Calculated properties

| crystal | system | theory | remark | substrate deformation energy E$_{def}$,sub [eV] | E$_{def}$(adsorbate) [eV] | interaction energy of the deformed adsorbate and surface [eV] | nonlocal dispersion contribution to the adsorption energy [eV] |
|---|---|---|---|---|---|---|---|
| Ti(OMe)4 adsorbed on α-cristobalite SiO2(101) with 2.4 OSiMe3 and 2.4 OH per nm² | associative (non-dissociative) adsorption at 0.61 nm⁻² | r2SCAN+rVV10 | one of several forms of this termination | 0.24 | 0.08 | -1.27 | -0.60 |